Si, substitutional zinc neighboring an interstitial nickel atom, charge 0, spin 1, about C3v symmetry, nucleus: Si with 4 Si at 2.34 to 2.37 Å and 1 Ni at 2.59 Å, 2.59 Å from the atom with the most spin, mean of 3 alike by HSE06 (remark: the ground state is unsure; the isotropic part lacks core polarization) => principal ²⁹Si hyperfine value (smallest in size) 3.21 MHz, principal ²⁹Si hyperfine value (middle in size) 3.31 MHz, principal ²⁹Si hyperfine value (largest in size) 5.84 MHz
4H-SiC, beryllium on the silicon site neighboring scandium on the silicon site, 4H polytype, charge -2, spin 1/2, on the hexagonal site of Si and the quasi-cubic site of Si, about Cs symmetry, nucleus: Si with 4 C at 1.83 to 1.90 Å, 1.83 Å from the atom with the most spin, mean of 2 alike by HSE06 (remark: the isotropic part lacks core polarization) => principal ²⁹Si hyperfine value (smallest in size) 30.3 MHz, principal ²⁹Si hyperfine value (middle in size) 30.7 MHz, principal ²⁹Si hyperfine value (largest in size) 31.9 MHz